DFT results

[r²SCAN+rVV10] RbK2AgO [P4/mmm]: n(Rb 4p) per atom summed over filled states = 6.0, VBM-referenced center of mass of the occupied Rb 4p partial DOS = -11.41 eV, n(K 3p) per atom summed over filled states = 6.0, VBM-referenced center of mass of the occupied K 3p partial DOS = -14.09 eV, n(Ag 4d) per atom summed over filled states = 10, VBM-referenced center of mass of the occupied Ag 4d partial DOS = -4.14 eV
[r2SCAN] Ti5Ru6In [Immm]: n(In 5p) per atom summed over filled states = 2.3, centroid of the occupied In 5p PDOS (EF = 0) = -3.34 eV
[r2SCAN] Y2IrSn [P4/mmm]: n(Y 4d) per atom summed over filled states = 2.1, centroid of the occupied Y 4d PDOS (EF = 0) = -2.74 eV, n(Ir 5d) per atom summed over filled states = 8.0, centroid of the occupied Ir 5d PDOS (EF = 0) = -2.74 eV, n(Sn 5s) per atom summed over filled states = 1.4, centroid of the occupied Sn 5s PDOS (EF = 0) = -7.54 eV
[r²SCAN+rVV10] NaLiGaI3 [P2_1/m]: n(Ga 4s) per atom summed over filled states = 2.0, VBM-referenced center of mass of the occupied Ga 4s partial DOS = -3.33 eV, n(Ga 4p) per atom summed over filled states = 1.1, n(I 5p) per atom summed over filled states = 5.5, VBM-referenced center of mass of the occupied I 5p partial DOS = -2.02 eV
[r2SCAN] Ca2Ni3RhSi4 [P-4m2]: n(Ni 3d) per atom summed over filled states = 8.9, centroid of the occupied Ni 3d PDOS (EF = 0) = -2.37 eV, n(Rh 4d) per atom summed over filled states = 8.5, centroid of the occupied Rh 4d PDOS (EF = 0) = -3.46 eV, n(Si 3p) per atom summed over filled states = 3.1, centroid of the occupied Si 3p PDOS (EF = 0) = -3.54 eV
[r2SCAN] La2AgSn [P4/mmm]: n(La 5d) per atom summed over filled states = 2.2, centroid of the occupied La 5d PDOS (EF = 0) = -1.76 eV, n(La 4f) per atom summed over filled states = 0.1, centroid of the occupied La 4f PDOS (EF = 0) = -1.17 eV, n(Ag 4d) per atom summed over filled states = 9.8, centroid of the occupied Ag 4d PDOS (EF = 0) = -4.79 eV
[r2SCAN] CuMgSnS4 [Imma]: n(Cu 3d) per atom summed over filled states = 9.5, centroid of the occupied Cu 3d PDOS (EF = 0) = -2.04 eV, n(Sn 5s) per atom summed over filled states = 1.2, centroid of the occupied Sn 5s PDOS (EF = 0) = -8.04 eV, n(Sn 5p) per atom summed over filled states = 2.0, n(S 3p) per atom summed over filled states = 4.8
[r2SCAN] Sr2Al2GeO7 [P2_1]: n(O 2p) per atom summed over filled states = 5.2, VBM-referenced center of mass of the occupied O 2p partial DOS = -2.07 eV
[r2SCAN] Zr2FeRh [P4/mmm]: n(Zr 4d) per atom summed over filled states = 3.0, centroid of the occupied Zr 4d PDOS (EF = 0) = -2.55 eV, n(Fe 3d) per atom summed over filled states = 6.9, centroid of the occupied Fe 3d PDOS (EF = 0) = -1.83 eV, n(Rh 4d) per atom summed over filled states = 8.3, centroid of the occupied Rh 4d PDOS (EF = 0) = -3.20 eV
[r²SCAN+U+rVV10] TlFe2AuI8 [C2/m]: n(Tl 6s) per atom summed over filled states = 2.0, VBM-referenced center of mass of the occupied Tl 6s partial DOS = -4.61 eV, n(Tl 6p) per atom summed over filled states = 0.9, n(Fe 3d) per atom summed over filled states = 6.1, VBM-referenced center of mass of the occupied Fe 3d partial DOS = -5.84 eV, n(Au 5d) per atom summed over filled states = 9.7
[r²SCAN+rVV10] C2H8Cl3MnN [P2_1/c]: n(N 2p) per atom summed over filled states = 3.1, VBM-referenced center of mass of the occupied N 2p partial DOS = -7.85 eV, n(H 1s) per atom summed over filled states = 0.5, VBM-referenced center of mass of the occupied H 1s partial DOS = -5.64 eV, n(Mn 3d) per atom summed over filled states = 5.2, VBM-referenced center of mass of the occupied Mn 3d partial DOS = -2.03 eV
[r2SCAN] SrLa3Al8 [R3m]: n(La 5d) per atom summed over filled states = 2.4, centroid of the occupied La 5d PDOS (EF = 0) = -2.04 eV, n(La 4f) per atom summed over filled states = 0.2, centroid of the occupied La 4f PDOS (EF = 0) = -1.34 eV, n(Al 3p) per atom summed over filled states = 2.1, centroid of the occupied Al 3p PDOS (EF = 0) = -2.73 eV
[r²SCAN+rVV10] BaAg2Bi2 [P2_1/m]: n(Bi 6p) per atom summed over filled states = 4.0, centroid of the occupied Bi 6p PDOS (EF = 0) = -2.45 eV
[r2SCAN] Nb6VPd [I4/mmm]: n(Nb 4d) per atom summed over filled states = 4.2, centroid of the occupied Nb 4d PDOS (EF = 0) = -1.96 eV, n(V 3d) per atom summed over filled states = 3.9, centroid of the occupied V 3d PDOS (EF = 0) = -1.32 eV, n(Pd 4d) per atom summed over filled states = 9.1, centroid of the occupied Pd 4d PDOS (EF = 0) = -4.14 eV
[r²SCAN+rVV10] Tl3Cr2PaSe6 [C2/m]: n(Pa 5f) per atom summed over filled states = 1.7, centroid of the occupied Pa 5f PDOS (EF = 0) = -1.83 eV, n(Se 4p) per atom summed over filled states = 4.5, centroid of the occupied Se 4p PDOS (EF = 0) = -3.54 eV
[r2SCAN] ScOF [P2_1/c]: n(Sc 3d) per atom summed over filled states = 1.1, VBM-referenced center of mass of the occupied Sc 3d partial DOS = -2.54 eV, n(O 2p) per atom summed over filled states = 4.9, VBM-referenced center of mass of the occupied O 2p partial DOS = -1.51 eV, n(F 2p) per atom summed over filled states = 5.6, VBM-referenced center of mass of the occupied F 2p partial DOS = -4.09 eV